Simulation summary

With r²SCAN with spin-orbit coupling, we obtain for Ba3GaSbO7 in I4mm a spin splitting at the valence edge in r2SCAN of 0.000 meV, a Rashba coefficient of the valence edge in r2SCAN of 0.00 eV Å, a spin splitting at the conduction edge in r2SCAN of 0.000 meV, a Rashba coefficient of the conduction edge in r2SCAN of 0.03 eV Å and a valley splitting of the valence edge in r2SCAN of 0.000 meV.
Calculations on CuBC4N4 in P-43m, No. 215 with r²SCAN with spin-orbit coupling yield a spin splitting at the valence edge in r2SCAN of 0.000 meV, a linear coefficient of the valence edge's spin splitting in r2SCAN of 0.03 eV Å, a share of Rashba's pattern in the valence edge's spins in r2SCAN of 0.00 %, a spin splitting at the conduction edge in r2SCAN of 0.000 meV and a valley splitting of the valence edge in r2SCAN of 0.000 meV.
With r²SCAN with spin-orbit coupling, we obtain for Mg3SeS2 in P-3m1, No. 164 a spin splitting at the valence edge in r2SCAN of 0.000 meV, a linear coefficient of the valence edge's spin splitting in r2SCAN of 0.00 eV Å, a share of Rashba's pattern in the valence edge's spins in r2SCAN of 0.00 %, a spin splitting at the conduction edge in r2SCAN of 0.000 meV and a linear coefficient of the conduction edge's spin splitting in r2SCAN of 0.00 eV Å.